Simulation summary

## TiW₂TaSi₄ (Pmm2), point defect Zn_Si (next to 6 Si, 2 Ta, 1 Ti and 3 W), with 25% zinc
LDA (VWN) results
electronic density of states near the Fermi level (within about 0.4 eV): 0.611 states/eV per atom

## InSbTe3 (P-1)
PBE+D3(BJ) results
remark: doubtful
electronic density of states near the Fermi level (within about 0.4 eV): 0.284 states/eV per atom

## WMoTe₄, point defect Ta_Mo in a sheet, with 16.7% tantalum
DFT-PBEsol results
remark: doubtful: the average over energy may be far from the value at the Fermi level itself, and can even change the other way
electronic density of states near the Fermi level (within about 0.4 eV): 0.284 states/eV per atom

## RhCoAl₂ (P4/mmm), point defect Pd_Rh, with 12.5% palladium
DFT (r2SCAN) results
electronic density of states near the Fermi level (within about 0.4 eV): 0.273 states/eV per atom
spin polarization near the Fermi level: 42.87 %
net spin magnetic moment per cell: 3.586 Bohr magnetons
largest local spin magnetic moment μ_spin: 0.794 Bohr magnetons

## cobalt disilicide (I4/mmm), point defect Al_Si, doped at 1 in 16, biaxially strained by -1.2% in the (001) plane
DFT-PBEsol results
electronic density of states near the Fermi level (within about 0.4 eV): 0.404 states/eV per atom

## tantalum monocarbide (Amm2)
SCAN results
electronic density of states near the Fermi level (within about 0.4 eV): 0.709 states/eV per atom

## Hf4C3N (Cmmm)
rev-vdW-DF2 results
electronic density of states near the Fermi level (within about 0.4 eV): 0.178 states/eV per atom

## TaNb2N3 (P-6m2)
TPSS results
electronic density of states near the Fermi level (within about 0.4 eV): 0.100 states/eV per atom

## Si2CGe (R3m), neutral Li interstitial, 32-atom cell
GFN1-xTB (tight binding) results
electronic density of states near the Fermi level (within about 0.4 eV): 0.132 states/eV per atom

## PdCu3 (R-3m), under -1% of biaxial strain in the (111) plane
WC results
electronic density of states near the Fermi level (within about 0.4 eV): 0.369 states/eV per atom

## LaNiBN (P4/nmm), point defect Al_Ni, substitution level 1/8
DFT (LDA) results
electronic density of states near the Fermi level (within about 0.4 eV): 0.389 states/eV per atom

## NbTi3Si4 (Pmmm), Hf substituting for Ti (site 1 of 3), under +1% of biaxial strain in the (001) plane (on the ordered crystal's own axes), 8.33% Hf
DFT-PBEsol results
electronic density of states near the Fermi level (within about 0.4 eV): 0.601 states/eV per atom

## rock-salt scandium mononitride, point defect Zr_Sc, substitution level 1/16
TPSS results
electronic density of states near the Fermi level (within about 0.4 eV): 0.068 states/eV per atom

## Hf3TiCN3 (Cm)
DFT-PBEsol results
electronic density of states near the Fermi level (within about 0.4 eV): 0.300 states/eV per atom

## gamma-Co₂Zn₁₁, neutral point defect V_Zn (site 2 of 3), supercell of 26 atoms
DFT-PBE results
electronic density of states near the Fermi level (within about 0.4 eV): 0.480 states/eV per atom
spin polarization near the Fermi level: -16.52 %
net spin magnetic moment per cell: 1.624 Bohr magnetons
largest local spin magnetic moment μ_spin: 0.448 Bohr magnetons

## TaTi₃Si₄ (Pmmm), point defect Zr_Ti (site 2 of 3), with 16.7% zirconium
rSCAN results
electronic density of states near the Fermi level (within about 0.4 eV): 0.529 states/eV per atom

## W₂Mo₃N₅ (P-6m2), point defect Hf_W, with 25% hafnium
DFT-PBE results
electronic density of states near the Fermi level (within about 0.4 eV): 0.489 states/eV per atom

## Zr₃WTiC₅ (R3m), neutral point defect W_Zr (site 2 of 3), supercell of 30 atoms
r2SCAN+SOC results
remark: doubtful: the cells may differ in a second way, such as a distortion that only some of them made, so their differences needn't come from the stated change
electronic density of states near the Fermi level (within about 0.4 eV): 0.221 states/eV per atom

## Pt2Al3 (P-3m1), Pd substituting for Pt, 1 in 12
DFT (LDA) results
electronic density of states near the Fermi level (within about 0.4 eV): 0.194 states/eV per atom

## AgCu₂Sn (Pmn2₁)
DFT (r2SCAN) results
electronic density of states near the Fermi level (within about 0.4 eV): 0.255 states/eV per atom

## Sn2S3Te (P3m1), Bi substituting for Te, 1 in 4
PBE+D3(BJ) results
electronic density of states near the Fermi level (within about 0.4 eV): 0.269 states/eV per atom

## bilayer iridate Sr₃Ir₂O₇ (Ccce)
DFT (r2SCAN) results
remark: doubtful
electronic density of states near the Fermi level (within about 0.4 eV): 0.509 states/eV per atom

## Hf₄ZrCN₄ (Cm)
DFT-PBE results
electronic density of states near the Fermi level (within about 0.4 eV): 0.259 states/eV per atom

## TaWSi₂C₄ (P3m1), neutral point defect V_Ta, supercell of 32 atoms
DFT-PBEsol results
electronic density of states near the Fermi level (within about 0.4 eV): 0.311 states/eV per atom